- triclinic VCoBiO5 [P-1, #2]: r2SCAN+U shortest V–O distance 1.67 Å, shortest Co–O distance 2.04 Å, shortest Bi–O distance 2.10 Å
- orthorhombic Ni7Ce2P4 [Pmn2_1, #31]: r2SCAN shortest Ni–P distance 2.14 Å, shortest Ce–P distance 2.87 Å
- KLiMgO2 [C2/m]: r2SCAN shortest Li–O distance 1.92 Å, shortest Mg–O distance 1.96 Å, shortest K–O distance 2.87 Å
- monoclinic BaAs2S4 [P2_1/c, #14]: r2SCAN+rVV10 shortest As–S distance 2.21 Å, shortest Ba–S distance 3.10 Å
- K3MnBr5 [I4/mcm]: r2SCAN+U+rVV10 shortest Mn–Br distance 2.49 Å, shortest K–Br distance 3.20 Å
- tetragonal RuNiLaGe2 [I-4m2, #119]: r2SCAN shortest Ni–Ge distance 2.41 Å, shortest Ru–Ge distance 2.41 Å, shortest La–Ge distance 3.23 Å
- tetragonal SnHgCuAgTe4 [I-4, #82]: r2SCAN+rVV10 shortest Cu–Te distance 2.55 Å, shortest Ag–Te distance 2.76 Å, shortest Sn–Te distance 2.80 Å, shortest Hg–Te distance 2.84 Å
- post-aragonite SrCO3: r2SCAN shortest C–O distance 1.28 Å, shortest Sr–O distance 2.61 Å
- monoclinic Sn4La5 [C2/m, #12]: r2SCAN nearest-neighbour Sn–Sn distance 3.03 Å, shortest La–Sn distance 3.24 Å
- Sr2Au7Ga [P-4m2]: r2SCAN nearest-neighbour Au–Au distance 2.68 Å, shortest Au–Ga distance 2.74 Å, shortest Sr–Au distance 3.24 Å
- orthorhombic ZnGd2BaO5 [Pnma, #62]: r2SCAN shortest Zn–O distance 1.97 Å, shortest Gd–O distance 2.33 Å, shortest Ba–O distance 2.70 Å
- orthorhombic Ta3NpO10 [Fddd, #70]: r2SCAN+U shortest Ta–O distance 1.84 Å, shortest Np–O distance 1.85 Å
- orthorhombic InAc3O6 [Cmc2_1, #36]: r2SCAN shortest In–O distance 2.04 Å, shortest Ac–O distance 2.45 Å
- BaPt2As2 [P21/m]: r2SCAN shortest Pt–As distance 2.53 Å, shortest Ba–Pt distance 3.23 Å
- monoclinic LiKSiAs2 [C2/m, #12]: r2SCAN shortest Si–As distance 2.34 Å, shortest Li–As distance 2.47 Å, shortest K–As distance 3.36 Å
- cubic ZnAuNi6N2 [Fm-3m, #225]: r2SCAN shortest Ni–N distance 1.88 Å, shortest Ni–Au distance 2.66 Å, shortest Ni–Zn distance 2.66 Å